DFT results

formula; space group; system; functional; remark; result
clean W(110); -; "MoO2Cl2 adsorbed on a full inhibitor layer of butanethiol (bound by BuSH → C4H9* + S* + ½ H2; 2.7 per nm²), 1.48 nm² supercell, gas pressure 10 Pa"; transition-state theory on optB88-vdW//r2SCAN+rVV10; "not checked against measurements; the adsorbed precursor is ionized, so this holds only at about one per cell; with estimated vibrations"; log10 of the equilibrium fractional coverage by the intact molecule at 400 °C, ignoring reactions -5.9
RhF on Rh(111); -; -; rev-vdW-DF2; -; "net adsorbate charge (Bader partitioning of the electron density) -0.14 e; adsorption-induced work function shift Δφ for a surface area of 1.01 nm² per adsorbate 0.67 eV; largest harmonic frequency of the adsorbed species 596 cm⁻¹"
HNEtMe adsorbed on bare NiSi(010), in the setting Pnma, whose b is the shortest axis; -; coverage 0.89 per nm², intact; r2SCAN+rVV10; "the thin slab distorts; the surface is metastable, as it has a lower form"; "surface preparation energy (distortion to the adsorption geometry) 0.04 eV; adsorbate deformation energy 0.13 eV; interaction energy between the distorted adsorbate and distorted surface -1.97 eV; non-local van der Waals contribution to the adsorption energy -0.39 eV"
a-InGaO (In:Ga = 1:2); -; "O atom (bonded to 3 In and 1 Ga; 3.39 Å from the defect) at an O vacancy holding one H (charge +1; as H on metal; the missing O was bonded to 2 In and 1 Ga; nearest metals Ga at 1.9 Å, In at 2.2 Å, In at 2.4 Å, Ga at 3.0 Å and Ga at 3.4 Å)"; LAK on r2SCAN geometries; "such values missed their lab check; a learned potential made the glass; the sign means little, as η is near 1"; C_Q(¹⁷O) 2.30 MHz
HN(CH3)2(ads) on NbSi2(10-12) with Si termination; -; -; optB88-vdW//rev-vdW-DF2; the same calculation in rev-vdW-DF2 missed its lab check; "adsorption energy ΔE_ads (exothermic negative) -1.19 eV; E_form (ref. CH4(g), NH3(g), H2(g)) 0.69 eV"
a single Ir adatom at an A step (with a square microfacet), with Bi in every second site of its edge, of Ir(111); -; -; r2SCAN+rVV10; "the adatom is metastable, as it's lower once it enters or rearranges the surface; the added element's arrangement is assumed"; energy at the lower step edge relative to the terrace -1.234 eV
reactant complex of the gas-phase reaction Al(CH3CH(CH3)O)(CH3)2 + SiH(OSiH3)3 → AlH(CH3CH(CH3)O)(CH3) + Si(CH3)(OSiH3)3; -; "singlet; second reactant: a molecular model of a hydride; surface modeled: silica"; r2SCAN-D4//ωB97X-D3(BJ); not checked against measurements; 298 K enthalpy referenced to the isolated reactants -95.1 kJ/mol
amorphous InGaZnO4; -; "O atom (bonded to 1 In and 2 Ga; 3.95 Å from the defect) at an O vacancy (charge +2; the missing O was bonded to 2 In, 1 Ga and 1 Zn; nearest metals Ga at 2.2 Å, Zn at 2.4 Å, In at 2.4 Å, In at 3.0 Å and Zn at 3.4 Å)"; LAK on r2SCAN geometries; "such values missed their lab check; a learned potential made the glass"; C_Q(¹⁷O) 3.31 MHz
a-In–Ga–Zn–O with cation ratio In:Ga:Zn = 5:1:6; -; "O atom (bonded to 1 In and 2 Zn; 2.80 Å from the defect) at an O vacancy holding one H (charge +1; as H on metal; the missing O was bonded to 2 In and 2 Zn; nearest metals Zn at 1.9 Å, In at 2.0 Å, In at 2.2 Å, Zn at 2.4 Å and Zn at 3.0 Å)"; LAK on r2SCAN geometries; "such values missed their lab check; a learned potential made the glass"; C_Q(¹⁷O) 3.44 MHz
AlN(10-10) (clean surface); -; "O atom (bonded to H and O; donating an H bond to N) of intact adsorbed H2O2, 1.08 nm⁻² coverage"; r2SCAN ΔSCF on r2SCAN+rVV10 geometries; "not checked against measurements; at best metastable, as a reacted form is lower; less sure, as electrons probably drifted into a level that the hole pulls down"; "shift in oxygen 1s binding energy from that of oxygen bonded to hydrogen and oxygen in H2O2 vapor -3.58 eV; final-state (screening) part of the O 1s shift (relative to O bonded to H and O in gaseous H2O2) -3.38 eV"
amorphous In-Ga-Zn oxide (In:Ga:Zn = 4:2:3); -; "O atom (bonded to 2 Ga and 1 Zn; 3.10 Å from the defect) at interstitial H (charge -1; as H on metal; nearest metals Zn at 1.7 Å, In at 2.0 Å, Zn at 2.4 Å, Ga at 3.2 Å and In at 3.2 Å)"; LAK on r2SCAN geometries; "such values missed their lab check; a learned potential made the glass; usually not the lowest form at this charge; the sign means little, as η is near 1"; C_Q(¹⁷O) -4.60 MHz
CH2N* → HCN* + H* on Ni(111); -; -; harmonic transition-state theory on RPBE//rev-vdW-DF2; -; "log10 of the forward rate constant in s⁻¹ at 200 °C 4.4; log10 of the forward rate constant in s⁻¹ at 300 °C 5.9; log10 of the forward rate constant in s⁻¹ at 400 °C 7.1; log10 of the reverse reaction rate per site in s⁻¹ at unit coverages and 300 °C 5.0"
a-GaZnO (Ga:Zn = 1:5); -; O atom (bonded to 4 Zn at 1.95 to 2.02 Å) (the lower in coupling of 2 such), sample 1, generated by quenching, no defect introduced; r2SCAN; "such values missed their lab check; a learned potential made the glass"; "C_Q(¹⁷O) 0.87 MHz; EFG tensor asymmetry 0.80"
wurtzite BeO; -; substitutional chlorine impurity at the oxygen site, q = +1; PBEsol (partly with r2SCAN force constants) + T-matrix; "not checked against measurements; the defect's scattering is probably a little low; a weak resonance can come from the cell's size"; resonance frequency for phonon scattering 7.2 THz
the reaction Al(C2H5)3* + Ti(CH3)Cl3* → Al(C2H5)3Cl* + Ti(CH3)Cl2* on Al-terminated γ-TiAl(110); -; -; rev-vdW-DF2; this method puts whole depositions too far uphill; energy of reaction with all species adsorbed separately 0.50 eV
a-In–Ga–Zn–O with cation ratio In:Ga:Zn = 4:1:1; -; "O atom (bonded to 4 In; 2.31 Å from the defect) at interstitial H (charge +1; as a hydroxyl; nearest metals In at 2.5 Å, In at 2.6 Å, In at 2.8 Å, Ga at 3.1 Å and In at 3.1 Å)"; LAK on r2SCAN geometries; "such values missed their lab check; a learned potential made the glass"; C_Q(¹⁷O) 1.59 MHz
gas-phase dissociation Sb(OEt) → Sb + OEt; -; -; ωB97M-V//ωB97X-D3(BJ); "not checked against measurements; a structure keeps a stray imaginary mode"; bond strength (BDE, 0 K) 2.45 eV
decomposition of adsorbed Mo(NH2)(CO)5 to adsorbed Mo(CO)5 and NH2 over the Mo/N-terminated (001) surface of β-Mo2N; -; -; harmonic transition-state theory on rev-vdW-DF2; this method missed its lab check on barriers; "log10 of the forward rate constant in s⁻¹ at 200 °C 3.2; log10 of the forward rate constant in s⁻¹ at 300 °C 5.1; log10 of the forward rate constant in s⁻¹ at 400 °C 6.5; log10 of the reverse reaction rate per site in s⁻¹ at unit coverages and 300 °C -7.6"
Cu(111) with a single adatom; -; reaction Cu* + HBr(g) + PMe3(g) → CuBr(PMe3)(g) + 0.5 H2(g) at the added Cu atom (originally bonded to 3 Cu), cell area 1.37 nm²; r2SCAN+rVV10; not checked against measurements; overall ΔE per removed atom -1.34 eV
α-Al2O3; R-3c; defect pair of a hydrogen interstitial defect and a substitutional fluorine impurity at the oxygen site, charge -2, C1 symmetry, local vibrational mode: the highest of 3, an asymmetric Al-H-Al stretch; r2SCAN; rough, as the stretch pulls hard on its neighbours; "harmonic frequency 2524 cm⁻¹; vibrational wavenumber in the harmonic approximation using a cell with 80 sites and a single k point 2506 cm⁻¹; harmonic wavenumber with deuterium substituted for the hydrogen atom of the defect 1802 cm⁻¹"
wurtzite AlN in which Be replaces 4.17% of the cations and O replaces 4.17% of the anions; -; no applied stress, one quasirandom Al46Be2N46O2 supercell, single-domain homogeneous reversal by way of the h-BN-type structure; HSE06 on r2SCAN+rVV10 geometries; not checked against measurements; ferroelectric switching energy barrier 225.6 meV per formula unit
gaseous CH2I; -; name: iodomethyl radical; ωB97M-V//ωB97X-D3(BJ); -; ionization energy (adiabatic) 8.35 eV
dissociative electron attachment to gas-phase BiH3 yielding BiH2⁻ + H; -; -; PBE0-D3(BJ)//ωB97X-D3(BJ); not checked against measurements; thermochemical reaction threshold ΔE(0 K) 1.16 eV
CO adsorbed on bare β-Ga2O3(010); -; coverage 0.73 per nm², intact; r2SCAN+rVV10; "the surface is metastable, as it has a lower form; a bond of the surface opens"; "surface preparation energy (distortion to the adsorption geometry) 3.55 eV; adsorbate deformation energy 0.90 eV; interaction energy between the distorted adsorbate and distorted surface -5.95 eV; non-local van der Waals contribution to the adsorption energy -0.11 eV; ΔZPE_ads 0.12 eV; highest adsorbate harmonic frequency 1415 cm⁻¹"
gas-phase dissociative ionization e⁻ + Pd(allyl)(OH) → Pd(OH) + allyl⁺ + 2 e⁻; -; -; PBE0-D3(BJ)//ωB97X-D3(BJ); not checked against measurements; thermochemical reaction threshold ΔE(0 K) 10.86 eV
gaseous Co(OMe)2; -; name: dimethoxocobalt; CCSD(T)//ωB97X-D3(BJ); not checked against measurements; ionization energy (adiabatic) 8.53 eV
GaN; P63mc; B substituting for Ga at the I2 intrinsic stacking fault on (0001), q = 0; r2SCAN; not checked against measurements; "segregation energy at the site closest to the fault plane (negative = bound) -0.008 eV; minimum segregation energy among sites near the fault, negative if attractive -0.018 eV; change in fault energy per 1% of sites, estimated for a dilute random solid solution -1.3 mJ/m²"
(101) face of alpha-cristobalite SiO2 carrying 4.9 hydroxyls per square nanometre as single silanols; -; "N atom (in Cl2H2MoNO; bonded to 2 H and Mo; donating an H bond to O) of the adsorbed product of the step O-MoOCl3* + NH3 → O-MoOCl2(NH2)* + HCl (earlier: MoOCl4 binds at O-H and loses Cl as HCl), 0.61 nm⁻² coverage"; PBEsol ΔSCF on r2SCAN+rVV10 geometries; "its lab check passed, but had no case like this; the product may have lower forms; less sure, as electrons probably drifted into a level that the hole pulls down"; N 1s XPS peak position on a binding-energy scale zeroed at the adsorbate-free surface's vacuum level and calibrated with one measured line 404.32 eV
polar orthorhombic (Pca21) ZrO2 with La on 12.5% of the cation sites and compensating vacancies on 3.12% of the O sites, with the dopants clustered on neighbouring sites; -; stress-free, Zr28La4O62 cell, single domain, axis 1 the long one and 3 along the polarization as counted from fluorite; PBEsol; "not checked against measurements; the polar phase is strongly distorted"; "elastic stiffness constant C44 59 GPa; elastic stiffness constant C55 48 GPa; elastic stiffness constant C66 78 GPa"
Si; Fd-3m; Si primary knock-on atom (PKA), individual trajectory, 144-atom cell, T = 0 K, struck atom bound to 4 Si atoms and given 11.9 eV of kinetic energy, directed about 3° from [311] and 32° from the direction of a bonding partner, Si atom 2.0 Å forward along the recoil axis at a lateral offset of 1.2 Å; r2SCAN molecular dynamics; -; "excess potential energy over the defect-free crystal at t = 3.76 fs 0.87 eV; excess potential energy over the defect-free crystal at t = 5.05 fs 1.57 eV; excess potential energy over the defect-free crystal at t = 7.79 fs 3.47 eV; excess potential energy over the defect-free crystal at t = 10.92 fs 5.19 eV; excess potential energy over the defect-free crystal at t = 16.87 fs 4.89 eV; excess potential energy over the defect-free crystal at t = 25.93 fs 6.02 eV"
reaction Al(CH3CH(CH2)CH3)(acac)* → Al(acac)* + CH3CH(CH2)CH3* on Al-terminated RuAl(100); -; acac: acetylacetonate; r2SCAN+rVV10//rev-vdW-DF2; this method puts whole depositions too far uphill; energy of reaction with all species adsorbed separately 1.21 eV
gas-phase reaction Al(NEtMe)3 + H2O → Al(NEtMe)2(OH) + HNEtMe; -; -; transition-state theory on r2SCAN-D4//PBE0-D3(BJ); "not checked against measurements; the saddle lies below the separated products; the reactants first form a complex; the barrier from the reactants' complex may be much higher; at the collision or kT/h limit"; "common logarithm of the pseudo-unimolecular rate constant in s⁻¹ at 200 °C with the co-reactant at 100 Pa 7.0; common logarithm of the pseudo-unimolecular rate constant in s⁻¹ at 300 °C with the co-reactant at 100 Pa 6.9"